UCuFrTe3 (space group Cmcm) by r2SCAN+rVV10 -> m*h,∥c 1.2 m_e, hole eff. mass (a direction) 18 m_e, hole effective mass along the b axis 47 m_e
Ag3InI6O18 (space group P-1) by DFT-r2SCAN -> hole eff. mass (18° from [1−11]) 42 m_e
Ga3Rb2 (space group I4/mmm) by DFT-r2SCAN -> hole effective mass in the ab plane 0.61 m_e, m*h,∥c 4.6 m_e
CdGeN2 (space group I-42d) by DFT-r2SCAN -> hole effective mass in the ab plane 1.2 m_e, m*h,∥c 1.3 m_e
CuBiRbBr6 (space group P1) by r2SCAN+rVV10 -> hole eff. mass (9° from [011]) 5.8 m_e, hole eff. mass (16° from [101]) 12 m_e, hole eff. mass (10° from [11−1]) 34 m_e
Pb3B3O10N (space group Pnma) by DFT-r2SCAN -> m*h,∥c 4.0 m_e, hole effective mass along the b axis 9.1 m_e, hole eff. mass (a direction) 18 m_e
ZnO (space group R3m) by DFT-r2SCAN -> hole effective mass in the ab plane 1.7 m_e, m*h,∥c 2.6 m_e; vs measured: ZnO (P63mc): hole mass = 0.59 m_e (in the basal plane, polaron mass); ZnO (phase not stated): hole mass = 0.59 m_e (along c, 1.6 K, magnetoreflection)
Cu2(CH4N2S)(CN)2 (space group P2_1) by DFT-r2SCAN -> hole eff. mass (15° from [101]) 4.1 m_e, hole effective mass along the b axis 5.7 m_e, hole eff. mass (21° from [10−1]) 10 m_e